formula	system	theory	remark	U_eff = E(q+1) + E(q−1) − 2E(q) at q = +1 [eV]	U_eff = E(q+1) + E(q−1) − 2E(q) at q = 0 [eV]	U_eff = E(q+1) + E(q−1) − 2E(q) at q = -1 [eV]
C_i defect near the interface of nitrided SiO₂ on the (11-20) face of 4H-SiC	4H-SiC, 7.3 Å in from interface 2, coordinated by 1 C and 2 Si when charged +2 and by 1 C and 3 Si when charged -2	HSE	one site in one model; this method missed its lab check	0.65	1.07	0.26